First-principles data

Formula, Space group, System, Functional, Remark, Result
HfSeHBr, R3m, "ultrathin sheet, layer count 2", r²SCAN+SOC, -, directionally averaged hole effective mass (harmonic mean) 0.522 m₀
intermetallic LiTaIrAl, F-43m, -, r²SCAN+SOC, -, directionally averaged hole effective mass (harmonic mean) 0.297 m₀
LaCrCl6 (lanthanum chromium chloride), Fm-3m, -, DFT-PBEsol, -, directionally averaged hole effective mass (harmonic mean) 2.940 m₀; Voigt–Reuss–Hill shear modulus 16.43 GPa; Young's modulus E in the Hill approximation 43.60 GPa; C11 105.8 GPa; C12 9.92 GPa; C44 6.42 GPa
Mg4K2Cs2SbAs3, I4mm, -, DFT-HSE06, -, directionally averaged hole effective mass (harmonic mean) 0.578 m₀; Voigt–Reuss–Hill shear modulus 13.72 GPa; Young's modulus E in the Hill approximation 33.45 GPa; ΔE_mix vs. P4mm CsKMg2Sb2 and P4mm CsKMg2As2 12.24 meV atom⁻¹; polycrystalline Poisson's ratio ν (Hill average) 0.219; longitudinal acoustic velocity (polycrystalline average) 3.299 km/s
Sc2In2GaN5 (scandium indium gallium nitride), Immm, -, DFT-r2SCAN, doubtful, directionally averaged hole effective mass (harmonic mean) 0.497 m₀
Si2AsNO, P21, -, LAK, -, directionally averaged hole effective mass (harmonic mean) 1.312 m₀; median energy of optical excitations 6.474 eV
Ga3InTeSe2S, Pm, -, HSE06+D3(BJ), -, directionally averaged hole effective mass (harmonic mean) 0.323 m₀
YAgSe2 (yttrium silver selenide), P2/m, -, WC, -, directionally averaged hole effective mass (harmonic mean) 0.308 m₀
InMg2PN4, Pmn21, -, DFT-PBEsol, doubtful, directionally averaged hole effective mass (harmonic mean) 1.592 m₀
CdAg2SiS3Te, Cm, -, rev-vdW-DF2, -, directionally averaged hole effective mass (harmonic mean) 0.801 m₀
YCuMo2O8, P-1, -, DFT-r2SCAN, -, directionally averaged hole effective mass (harmonic mean) 2.235 m₀; median energy of optical excitations 5.000 eV
Hf3Pt2Se10 (hafnium platinum selenide), C2/m, -, vdW-DF-C09, -, directionally averaged hole effective mass (harmonic mean) 0.554 m₀
BaHfSe3 (barium hafnium selenide), Cmcm, -, optB88-vdW, -, directionally averaged hole effective mass (harmonic mean) 0.768 m₀
ZnCd4STe4, Imm2, -, vdW-DF3-opt1, -, directionally averaged hole effective mass (harmonic mean) 0.145 m₀
CuZnGaS3 (copper zinc gallium sulfide), Cm, -, DFT-PBEsol, -, directionally averaged hole effective mass (harmonic mean) 0.377 m₀; Voigt–Reuss–Hill shear modulus 36.02 GPa; Young's modulus E in the Hill approximation 94.50 GPa; highest Gamma-point phonon wavenumber of the calculated cell 376.9 cm⁻¹; polycrystalline Poisson's ratio ν (Hill average) 0.312; longitudinal acoustic velocity (polycrystalline average) 5.479 km/s
MgK2H3F, Immm, -, DFT-PBEsol, -, directionally averaged hole effective mass (harmonic mean) 1.624 m₀; Voigt–Reuss–Hill shear modulus 19.73 GPa; Young's modulus E in the Hill approximation 48.02 GPa; polycrystalline Poisson's ratio ν (Hill average) 0.217; longitudinal acoustic velocity (polycrystalline average) 5.326 km/s
LuScTa2O8 (lutetium scandium tantalum oxide), P2, -, DFT-r2SCAN, doubtful, directionally averaged hole effective mass (harmonic mean) 2.176 m₀
PdRb2BrCl2I, Amm2, -, DFT-r2SCAN, doubtful, directionally averaged hole effective mass (harmonic mean) 1.973 m₀
Po2SO3, Pn-3m, -, DFT (LDA), -, directionally averaged hole effective mass (harmonic mean) 0.927 m₀; highest Gamma-point phonon wavenumber of the calculated cell 409.6 cm⁻¹
BaOsF6 (barium osmium fluoride), R-3m, -, DFT-HSE06, doubtful, directionally averaged hole effective mass (harmonic mean) 7.739 m₀
Fr3Ag3Sb2 (francium silver antimonide), R-3m, -, r²SCAN+SOC, -, directionally averaged hole effective mass (harmonic mean) 0.760 m₀
ZnBa2AsSb, P21/m, -, DFT-PBEsol, doubtful: the gap is so narrow that the bands may be inverted, directionally averaged hole effective mass (harmonic mean) 0.168 m₀
Ti4Rh4As3P, P-43m, -, TPSS, -, directionally averaged hole effective mass (harmonic mean) 0.594 m₀; ΔE_mix vs. F-43m TiRhAs and F-43m TiRhP 3.488 meV atom⁻¹
Rb2Au2SeTe, Amm2, -, DFT-PBEsol, -, directionally averaged hole effective mass (harmonic mean) 0.672 m₀